Calculated properties

compound	space group	experiment	theory	result
CrVO4	Cc	-	r2SCAN+U+rVV10	mass density 4.67 g/cc; formation energy ΔE_cp relative to the most competing phases 23 meV/atom
CsBaP	F-43m	-	r²SCAN	mass density 3.98 g/cc; formation energy ΔE_cp relative to the most competing phases 179 meV/atom; E_coh per atom 2.75 eV atom⁻¹
Mn2PN3	#1	-	r2SCAN+rVV10	mass density 4.49 g/cc; E_coh per atom 4.69 eV atom⁻¹
FrCsTe	#62	-	r2SCAN+rVV10	mass density 5.44 g/cc; formation energy ΔE_cp relative to the most competing phases -10 meV/atom
TmRu3Si2	#191	-	r²SCAN	mass density 9.28 g/cc; formation energy ΔE_cp relative to the most competing phases 117 meV/atom; total density of states (TDOS) at E_F 0.63 per eV per atom
titanium diselenide	#164	density = 5.26 g/cm³ (hexagonal), cohesive energy = 4.49 eV per atom (heats of formation)	GGA-PBE	mass density 4.68 g/cc; formation energy ΔE_cp relative to the most competing phases -37 meV/atom; E_coh per atom 4.63 eV atom⁻¹; total density of states (TDOS) at E_F 0.30 per eV per atom
La5Cr3Tc3O18	#143	-	r²SCAN	mass density 6.61 g/cc; formation energy ΔE_cp relative to the most competing phases 31 meV/atom; E_coh per atom 6.26 eV atom⁻¹
K2GeO3	Cmc21	K2GeO3 (phase not stated): density = 3.4 g/cm³ (294.65 K)	r²SCAN	mass density 3.05 g/cc; formation energy ΔE_cp relative to the most competing phases 15 meV/atom; E_coh per atom 4.27 eV atom⁻¹
Li4TeO5	#2	-	r²SCAN	mass density 4.29 g/cc; formation energy ΔE_cp relative to the most competing phases -45 meV/atom; E_coh per atom 4.19 eV atom⁻¹
BaLaCu4O8	#71	-	r²SCAN	mass density 5.41 g/cc; formation energy ΔE_cp relative to the most competing phases 37 meV/atom; E_coh per atom 4.77 eV atom⁻¹; total density of states (TDOS) at E_F 0.34 per eV per atom
CaRhIn2	#63	-	r²SCAN	mass density 6.97 g/cc; formation energy ΔE_cp relative to the most competing phases -34 meV/atom; total density of states (TDOS) at E_F 0.44 per eV per atom
alpha-tungsten trioxide	#129	WO3 (P21/c): cohesive energy = 2439.8 kJ/mol (atomisation enthalpy at 298 K); WO3 (monoclinic, P21/c): density = 7.2 g/cm³	r²SCAN	mass density 6.90 g/cc; formation energy ΔE_cp relative to the most competing phases 10 meV/atom; E_coh per atom 6.43 eV atom⁻¹
EuLu2Pt2	#65	-	r²SCAN	mass density 11.71 g/cc; formation energy ΔE_cp relative to the most competing phases 91 meV/atom; E_coh per atom 5.47 eV atom⁻¹; total density of states (TDOS) at E_F 0.73 per eV per atom
Ce3Pt2Sn3	#63	-	r²SCAN	mass density 9.53 g/cc; formation energy ΔE_cp relative to the most competing phases 12 meV/atom; E_coh per atom 5.16 eV atom⁻¹; total density of states (TDOS) at E_F 0.48 per eV per atom
Rb2NiAs2	Cmcm	-	r²SCAN	mass density 4.34 g/cc; formation energy ΔE_cp relative to the most competing phases -27 meV/atom; E_coh per atom 2.90 eV atom⁻¹
CsMgAlCl6	F-43m	-	r2SCAN+rVV10	mass density 2.85 g/cc; E_coh per atom 3.57 eV atom⁻¹
ScBe2C2	#164	-	r²SCAN	mass density 3.17 g/cc; E_coh per atom 5.71 eV atom⁻¹; total density of states (TDOS) at E_F 0.35 per eV per atom
NaLi2P	#225	-	r²SCAN	mass density 1.87 g/cc; formation energy ΔE_cp relative to the most competing phases 27 meV/atom; E_coh per atom 2.57 eV atom⁻¹
Sr5PtCdTl	#46	-	r²SCAN	mass density 5.52 g/cc; E_coh per atom 2.72 eV atom⁻¹; total density of states (TDOS) at E_F 0.649 per eV per atom
Sr2IrVO6	Fm-3m	-	r²SCAN	mass density 7.28 g/cc; formation energy ΔE_cp relative to the most competing phases 110 meV/atom; E_coh per atom 5.70 eV atom⁻¹
Ba(OH)2·H2O	#26	Ba(OH)2(H2O) (phase not stated): density = 3.743 g/cm³ (298 K)	GGA-PBE	mass density 3.47 g/cc; E_coh per atom 4.02 eV atom⁻¹
Tl2HgO2	#14	-	r2SCAN+rVV10	mass density 10.25 g/cc; E_coh per atom 2.83 eV atom⁻¹
Na2ZnGeS4	#7	-	r2SCAN+rVV10	mass density 2.96 g/cc; E_coh per atom 3.51 eV atom⁻¹
CsMg3CdBi3	#25	-	r2SCAN+rVV10	mass density 5.93 g/cc; E_coh per atom 2.32 eV atom⁻¹
NaBaAs	Pnma	-	r2SCAN+rVV10	mass density 4.40 g/cc; E_coh per atom 3.22 eV atom⁻¹
AgAl3Te5	#9	-	r²SCAN	mass density 4.82 g/cc; E_coh per atom 3.28 eV atom⁻¹
FeCr2Se5	#63	-	GGA-PBEsol	mass density 6.09 g/cc; total density of states (TDOS) at E_F 0.37 per eV per atom
ZrTaC2	#194	-	r²SCAN	mass density 10.26 g/cc; E_coh per atom 8.02 eV atom⁻¹; total density of states (TDOS) at E_F 0.56 per eV per atom
GdPtIn	#189	-	GGA-PBE	mass density 11.46 g/cc; formation energy ΔE_cp relative to the most competing phases -79 meV/atom; E_coh per atom 4.83 eV atom⁻¹; total density of states (TDOS) at E_F 0.86 per eV per atom
CsVI3	P63/mmc	-	PBE+U	mass density 4.43 g/cc
MgAuGa	P63/mmc	-	GGA-PBE	mass density 8.78 g/cc; E_coh per atom 2.79 eV atom⁻¹; total density of states (TDOS) at E_F 0.28 per eV per atom
La2SnSe4	#122	-	r²SCAN	mass density 6.24 g/cc; formation energy ΔE_cp relative to the most competing phases 51 meV/atom; E_coh per atom 4.79 eV atom⁻¹